Relaxed structures from a DFT study of Ni on In's site at the P core of the 90° Shockley partial in InP (F-43m)

They can include metastable forms and reference structures, such as a clean host or a free molecule. Learned potentials proposed many of the starting structures, and made any amorphous part.

The defect in the dipole's cell (In287NiP288, charge -1, net moment 2 μB), relaxed in r2SCAN:
576
Lattice="20.4103 -20.5032 0.021 22.9027 20.5032 -0.0398 0 0 16.707" pbc="T T T"
P 11.418 -10.667 0.023
P 21.142 -7.263 0.002
In 8.951 -6.366 0.016
P 37.684 -3.93 -0.004
P 8.853 -3.811 0.015
In 3.96 -2.981 0.006
In 18.944 -2.986 -0.003
P 19.371 -0.451 -0.008
In 1.104 0.424 0.002
In 8.185 0.407 0.035
P 36.878 2.937 -0.004
P 22.077 2.987 -0.01
In 17.379 3.902 -0.005
In 24.498 3.855 -0.014
P 17.439 6.446 0.004
P 24.602 6.414 -0.005
P 31.884 6.357 0.039
In 19.832 7.281 -0.004
In 27.024 7.256 0.001
In 34.306 7.251 -0.006
P 12.638 9.806 -0.02
P 19.838 9.833 0.003
P 27.054 9.82 -0.005
In 15.033 10.634 0.03
In 22.234 10.69 -0.009
In 29.472 10.682 0.008
P 22.178 13.249 -0.015
P 29.44 13.246 -0.014
In 17.378 14.026 -0.006
In 24.584 14.101 -0.021
In 19.628 17.49 -0.03
P 3.53 -0.443 0.066
In 31.86 3.774 0.11
P 14.993 13.18 0.084
In 14.548 0.598 0.195
In 33.069 -3.084 0.255
P 33.92 -0.624 0.893
In 12.058 0.597 1.462
P 35.992 -0.63 1.736
P 12.758 -3.716 1.929
P 31.809 -7.312 2.044
In 12.675 -6.295 2.03
In 29.643 -3.052 1.992
P 30.046 -0.497 1.992
In 25.412 0.426 1.973
In 40.844 0.445 2.041
P 11.426 3.041 2.012
In 6.756 3.897 2.031
In 13.786 3.95 2.046
In 9.065 7.288 2.027
P 22.838 20.054 2.047
P 17.623 -17.509 2.09
In 20.034 -16.65 2.095
P 19.913 -14.095 2.093
P 27.083 -14.06 2.065
In 15.03 -13.265 2.098
In 22.321 -13.241 2.09
P 15.038 -10.685 2.093
P 22.288 -10.685 2.087
P 29.445 -10.675 2.073
In 31.843 -9.854 2.069
In 10.215 -9.763 2.116
In 17.467 -9.822 2.094
In 24.688 -9.819 2.085
P 17.522 -7.255 2.099
P 24.724 -7.267 2.083
P 10.233 -7.175 2.103
In 19.952 -6.403 2.09
In 27.127 -6.417 2.073
P 27.236 -3.864 2.062
P 5.22 -3.817 2.107
P 20.123 -3.843 2.091
In 36.474 -3.147 2.084
In 22.56 -2.974 2.063
In 7.645 -2.914 2.141
In 15.288 -2.923 2.059
P 15.91 -0.435 2.118
P 22.962 -0.431 2.055
In 4.781 0.429 2.131
In 18.286 0.426 2.107
P 4.392 2.975 2.07
P 18.509 2.984 2.083
P 25.718 2.98 2.06
In 35.537 3.719 2.08
In 28.177 3.798 2.061
In 20.905 3.851 2.083
P 35.508 6.319 2.069
P 21.005 6.409 2.086
P 28.248 6.375 2.08
P 13.836 6.485 2.079
In 30.677 7.235 2.131
In 16.242 7.268 2.093
In 23.407 7.274 2.085
P 16.238 9.813 2.114
P 23.435 9.836 2.083
P 30.707 9.819 2.096
In 18.629 10.662 2.093
In 25.847 10.692 2.083
P 18.577 13.215 2.093
P 25.81 13.255 2.073
In 20.963 14.082 2.076
In 28.226 14.125 2.077
P 20.83 16.639 2.059
In 23.217 17.506 2.051
In 34.197 -6.525 2.211
P 33.032 2.884 2.249
P 7.236 -0.376 2.253
P 34.117 -3.986 2.37
In 32.343 0.411 2.636
P 12.323 -0.416 3.854
In 28.837 0.412 4.03
In 37.071 0.422 3.984
P 30.621 -4.052 4.128
In 26.111 -2.992 4.149
In 11.649 -2.881 4.089
P 26.45 -0.443 4.129
P 39.555 -0.439 4.055
P 14.922 2.982 4.121
P 36.846 2.968 4.148
P 7.876 3.105 4.141
In 39.284 3.836 4.13
In 10.267 3.943 4.11
P 10.255 6.485 4.118
P 24.432 16.644 4.144
In 19.614 17.521 4.129
P 21.227 -17.521 4.181
In 23.628 -16.662 4.183
P 16.276 -14.106 4.18
P 23.507 -14.108 4.179
In 18.697 -13.248 4.179
In 25.902 -13.249 4.171
P 11.422 -10.679 4.195
P 18.678 -10.687 4.177
P 25.854 -10.699 4.173
In 28.25 -9.865 4.166
In 13.836 -9.765 4.172
In 21.094 -9.831 4.175
P 21.144 -7.273 4.174
P 28.248 -7.327 4.17
P 13.864 -7.181 4.151
In 30.658 -6.574 4.169
In 16.317 -6.362 4.182
In 23.552 -6.404 4.168
In 9.031 -6.236 4.194
P 37.675 -3.901 4.192
P 16.445 -3.799 4.188
P 23.7 -3.849 4.164
P 9.068 -3.63 4.2
In 3.933 -2.993 4.186
In 18.919 -2.966 4.174
P 3.535 -0.45 4.175
P 19.372 -0.434 4.234
In 1.131 0.43 4.152
In 14.72 0.408 4.195
In 21.806 0.43 4.173
P 29.361 2.938 4.186
P 22.094 2.984 4.165
In 17.314 3.833 4.164
In 24.515 3.846 4.152
P 31.88 6.349 4.244
P 17.406 6.393 4.181
P 24.62 6.412 4.165
In 19.802 7.248 4.174
In 34.309 7.236 4.164
In 12.646 7.311 4.162
In 27.041 7.268 4.165
P 19.823 9.805 4.178
P 27.082 9.841 4.165
P 12.624 9.853 4.159
In 15.037 10.626 4.206
In 22.219 10.673 4.172
In 29.502 10.73 4.176
P 22.168 13.231 4.165
P 29.509 13.313 4.159
In 17.377 14.046 4.183
In 24.572 14.087 4.159
In 31.85 3.766 4.332
P 15.007 13.165 4.254
In 8.361 0.587 4.381
In 32.911 -3.13 4.474
P 32.253 -0.636 5.121
In 10.848 0.591 5.651
P 30.178 -0.633 5.952
P 36.119 -0.502 6.135
In 40.81 0.429 6.146
In 29.586 -3.128 6.237
In 25.372 0.451 6.25
P 11.432 3.041 6.174
In 28.137 3.843 6.25
In 13.818 3.875 6.222
P 13.824 6.434 6.237
In 9.065 7.281 6.22
P 25.801 13.234 6.244
In 20.959 14.091 6.248
In 28.215 14.102 6.241
P 20.815 16.651 6.224
In 23.207 17.517 6.227
P 22.843 20.069 6.193
P 17.597 -17.52 6.262
In 20.016 -16.664 6.267
P 19.902 -14.106 6.27
P 27.081 -14.067 6.274
In 22.312 -13.252 6.268
In 15.071 -13.223 6.269
P 15.054 -10.655 6.257
P 22.278 -10.694 6.267
P 29.446 -10.678 6.259
In 31.846 -9.863 6.285
In 10.218 -9.766 6.282
In 17.482 -9.813 6.264
In 24.678 -9.829 6.259
P 17.533 -7.254 6.257
P 24.708 -7.277 6.262
P 31.83 -7.323 6.292
P 10.233 -7.178 6.279
In 27.113 -6.451 6.263
In 19.96 -6.404 6.261
In 12.675 -6.297 6.264
P 27.193 -3.898 6.261
P 5.2 -3.848 6.264
P 20.118 -3.849 6.256
P 12.75 -3.713 6.27
In 36.487 -3.052 6.274
In 22.545 -2.98 6.258
In 7.612 -2.921 6.265
In 15.262 -2.909 6.301
P 6.992 -0.434 6.315
P 22.962 -0.441 6.264
In 4.622 0.422 6.297
In 18.131 0.43 6.309
P 4.382 2.98 6.258
P 18.488 2.977 6.256
P 25.696 2.998 6.256
In 20.897 3.835 6.25
In 35.634 3.84 6.279
In 6.756 3.887 6.257
P 21.002 6.397 6.259
P 28.237 6.407 6.266
P 35.556 6.403 6.255
In 16.224 7.253 6.269
In 23.408 7.258 6.253
In 30.666 7.263 6.308
P 16.229 9.803 6.294
P 23.433 9.82 6.257
P 30.702 9.839 6.271
In 18.624 10.65 6.265
In 25.846 10.672 6.255
P 18.578 13.203 6.264
In 34.223 -6.524 6.365
P 15.667 -0.372 6.417
P 33.217 2.937 6.432
P 34.169 -3.981 6.483
In 33.836 0.455 6.821
P 10.576 -0.435 8.027
In 29.141 0.418 8.21
In 37.353 0.4 8.17
In 25.894 -13.201 8.346
P 25.871 -10.654 8.349
In 28.275 -9.815 8.345
P 13.898 -7.228 8.328
P 16.498 -3.839 8.348
In 11.275 -2.902 8.26
P 19.374 -0.452 8.347
P 39.74 -0.457 8.28
P 26.652 -0.439 8.264
In 21.783 0.433 8.336
P 36.875 2.935 8.348
P 7.934 2.982 8.323
P 22.079 2.985 8.346
P 29.396 2.965 8.319
P 15 3.115 8.332
In 10.294 3.898 8.274
In 17.379 3.903 8.347
In 24.5 3.853 8.348
In 39.288 3.851 8.325
P 10.253 6.444 8.3
In 12.648 7.272 8.33
In 19.831 7.281 8.348
In 34.306 7.251 8.348
In 22.233 10.69 8.343
P 22.176 13.248 8.336
P 29.44 13.245 8.339
In 24.582 14.1 8.331
P 24.447 16.657 8.313
In 19.617 17.488 8.324
P 21.216 -17.524 8.357
In 23.614 -16.66 8.361
P 16.279 -14.092 8.362
P 23.51 -14.101 8.357
In 18.701 -13.238 8.361
P 11.418 -10.667 8.376
P 18.676 -10.677 8.358
In 13.845 -9.798 8.353
In 21.093 -9.823 8.356
P 21.141 -7.263 8.356
P 28.299 -7.265 8.355
In 8.951 -6.367 8.37
In 16.34 -6.392 8.351
In 23.553 -6.4 8.355
In 30.697 -6.42 8.379
P 30.759 -3.856 8.395
P 37.668 -3.928 8.36
P 8.854 -3.811 8.368
P 23.708 -3.84 8.352
In 3.958 -2.981 8.359
In 18.95 -2.987 8.357
In 26.122 -2.969 8.356
P 3.529 -0.443 8.419
In 1.103 0.424 8.355
In 8.186 0.407 8.388
P 17.438 6.447 8.355
P 24.603 6.411 8.351
P 31.884 6.358 8.394
In 27.027 7.249 8.362
P 12.629 9.817 8.351
P 19.836 9.833 8.355
P 27.056 9.815 8.351
In 15.029 10.634 8.386
In 29.472 10.681 8.363
P 14.989 13.181 8.444
In 17.375 14.027 8.35
In 14.548 0.6 8.547
In 31.868 3.775 8.47
In 33.165 -3.091 8.649
P 33.924 -0.616 9.254
In 12.058 0.598 9.814
P 35.997 -0.633 10.094
P 12.758 -3.717 10.282
P 17.622 -17.509 10.442
In 20.033 -16.65 10.448
P 19.912 -14.096 10.446
P 27.083 -14.06 10.419
In 22.32 -13.242 10.444
P 15.038 -10.685 10.447
P 22.286 -10.686 10.441
P 29.444 -10.677 10.43
In 17.467 -9.822 10.449
In 24.687 -9.82 10.443
P 24.721 -7.269 10.44
In 19.952 -6.403 10.448
In 27.123 -6.42 10.446
In 12.675 -6.295 10.383
P 27.238 -3.867 10.442
In 15.288 -2.923 10.412
P 30.056 -0.516 10.374
P 22.964 -0.432 10.418
In 25.415 0.425 10.364
In 40.842 0.445 10.393
P 4.391 2.975 10.423
P 11.426 3.041 10.365
P 18.509 2.984 10.435
P 25.718 2.978 10.424
In 35.537 3.719 10.435
In 28.18 3.788 10.45
In 6.755 3.897 10.384
In 20.904 3.851 10.438
In 13.786 3.95 10.399
P 35.509 6.318 10.423
P 21.005 6.41 10.438
P 28.25 6.367 10.444
P 13.836 6.485 10.433
In 9.065 7.287 10.382
In 16.242 7.268 10.445
In 23.407 7.274 10.439
P 23.435 9.836 10.435
In 18.629 10.663 10.445
In 25.847 10.692 10.436
P 18.576 13.215 10.446
P 25.809 13.255 10.425
In 20.962 14.083 10.429
In 28.226 14.125 10.43
P 20.828 16.639 10.41
In 23.216 17.507 10.402
P 22.837 20.054 10.4
In 15.03 -13.266 10.452
In 31.84 -9.853 10.457
In 10.215 -9.764 10.47
P 17.522 -7.255 10.453
P 31.808 -7.311 10.482
P 10.233 -7.176 10.456
P 5.22 -3.818 10.459
P 20.125 -3.843 10.457
In 36.475 -3.15 10.468
In 29.65 -3.07 10.547
In 22.564 -2.975 10.453
In 7.645 -2.915 10.493
P 15.91 -0.435 10.469
In 4.781 0.429 10.484
In 18.286 0.426 10.461
In 30.677 7.232 10.489
P 16.238 9.813 10.467
P 30.707 9.817 10.451
In 34.202 -6.529 10.578
P 7.236 -0.377 10.606
P 33.034 2.88 10.606
P 34.12 -3.996 10.787
In 32.349 0.406 11.018
P 12.322 -0.417 12.206
In 37.073 0.424 12.344
In 11.647 -2.882 12.441
P 39.558 -0.439 12.409
P 21.227 -17.521 12.534
In 23.628 -16.661 12.536
P 16.277 -14.105 12.534
P 23.507 -14.108 12.532
In 18.698 -13.247 12.533
In 25.903 -13.248 12.525
P 11.422 -10.68 12.549
P 18.679 -10.687 12.531
P 25.857 -10.699 12.527
In 28.253 -9.858 12.522
In 13.835 -9.766 12.526
In 21.095 -9.831 12.531
P 21.145 -7.273 12.529
P 28.246 -7.327 12.533
P 13.864 -7.181 12.505
In 16.316 -6.362 12.536
In 23.553 -6.402 12.531
In 9.031 -6.237 12.548
P 23.737 -3.851 12.538
P 16.441 -3.799 12.543
In 3.934 -2.993 12.538
In 18.914 -2.966 12.532
P 26.467 -0.468 12.496
P 3.535 -0.45 12.528
In 28.874 0.347 12.466
In 1.13 0.431 12.505
In 14.719 0.406 12.546
In 21.805 0.431 12.534
P 14.922 2.979 12.472
P 22.092 2.985 12.52
P 36.848 2.97 12.502
P 7.876 3.104 12.495
In 17.313 3.833 12.516
In 24.514 3.846 12.514
In 39.285 3.837 12.484
In 10.266 3.942 12.464
P 17.406 6.392 12.533
P 24.618 6.413 12.519
P 10.255 6.483 12.472
In 19.802 7.248 12.526
In 34.308 7.234 12.519
In 12.648 7.303 12.52
In 27.04 7.27 12.522
P 12.631 9.842 12.528
P 19.824 9.805 12.529
P 27.081 9.842 12.519
In 22.22 10.674 12.524
In 29.501 10.73 12.529
P 22.169 13.232 12.516
P 29.508 13.313 12.512
In 17.38 14.044 12.541
In 24.572 14.089 12.511
P 24.433 16.645 12.495
In 19.624 17.523 12.485
In 30.623 -6.459 12.571
P 37.69 -3.904 12.559
P 9.066 -3.63 12.552
In 26.178 -3.03 12.591
P 19.37 -0.433 12.588
P 29.373 2.898 12.56
P 31.881 6.345 12.599
In 15.041 10.623 12.564
P 15.013 13.16 12.616
In 8.361 0.586 12.735
In 31.85 3.76 12.694
P 30.494 -3.944 12.773
In 32.851 -3.134 12.879
P 32.263 -0.632 13.481
In 10.847 0.589 14.004
P 30.199 -0.858 14.314
P 36.125 -0.498 14.495
In 40.812 0.43 14.5
P 11.431 3.039 14.528
P 22.845 20.07 14.547
P 17.598 -17.519 14.616
In 20.017 -16.663 14.62
P 19.903 -14.105 14.624
P 27.082 -14.067 14.627
In 22.313 -13.25 14.622
In 15.073 -13.221 14.622
P 15.055 -10.654 14.61
P 22.281 -10.693 14.621
P 29.447 -10.678 14.612
In 10.217 -9.767 14.636
In 17.482 -9.812 14.618
In 24.682 -9.825 14.612
In 31.841 -9.846 14.638
P 17.533 -7.253 14.61
P 24.714 -7.276 14.616
P 31.823 -7.312 14.644
P 10.233 -7.179 14.633
In 19.96 -6.403 14.615
In 27.11 -6.41 14.616
In 12.674 -6.297 14.617
P 27.438 -3.897 14.62
P 5.2 -3.847 14.617
P 20.12 -3.849 14.609
P 12.746 -3.713 14.623
In 22.551 -2.985 14.612
Ni 29.515 -3.011 14.602
In 36.486 -3.049 14.631
In 7.612 -2.921 14.619
P 22.965 -0.443 14.617
In 25.382 0.44 14.606
P 4.382 2.98 14.611
P 18.486 2.978 14.609
P 25.7 2.993 14.61
In 20.894 3.837 14.604
In 28.144 3.837 14.606
In 35.638 3.843 14.634
In 6.756 3.888 14.61
In 13.82 3.866 14.575
P 13.83 6.423 14.591
P 21 6.399 14.612
P 28.237 6.403 14.618
P 35.559 6.405 14.609
In 16.226 7.25 14.623
In 9.066 7.282 14.574
In 23.405 7.261 14.606
P 16.235 9.798 14.649
P 23.432 9.823 14.609
P 30.702 9.838 14.624
In 18.628 10.648 14.618
In 25.844 10.676 14.607
P 18.585 13.199 14.618
P 25.801 13.238 14.597
In 20.963 14.092 14.601
In 28.215 14.103 14.594
P 20.825 16.652 14.578
In 23.214 17.519 14.58
In 34.215 -6.518 14.719
In 15.256 -2.909 14.654
P 6.991 -0.434 14.669
In 4.622 0.423 14.651
In 18.128 0.431 14.662
In 30.665 7.262 14.661
P 34.178 -3.98 14.845
P 15.664 -0.372 14.77
P 33.225 2.941 14.788
In 33.836 0.458 15.176
P 10.575 -0.435 16.382
P 30.656 -3.741 16.474
In 29.181 0.366 16.464
In 37.356 0.403 16.526
In 26.181 -3.001 16.624
In 11.274 -2.902 16.614
P 26.668 -0.453 16.611
P 39.743 -0.455 16.636
In 10.294 3.897 16.628
P 21.217 -17.523 16.711
In 23.615 -16.659 16.715
P 16.281 -14.091 16.715
P 23.512 -14.1 16.71
In 18.702 -13.237 16.714
In 25.896 -13.198 16.699
P 18.677 -10.676 16.711
P 25.877 -10.651 16.702
In 13.844 -9.798 16.706
In 21.094 -9.822 16.708
In 28.28 -9.804 16.696
P 28.305 -7.258 16.698
P 13.897 -7.228 16.682
In 16.339 -6.392 16.704
In 23.555 -6.398 16.701
In 30.67 -6.307 16.677
P 16.493 -3.838 16.7
P 23.74 -3.842 16.688
In 21.779 0.435 16.682
P 29.403 2.935 16.659
P 7.934 2.982 16.676
P 15.001 3.113 16.688
In 39.29 3.852 16.679
P 10.253 6.443 16.654
In 12.65 7.264 16.678
P 24.45 16.658 16.669
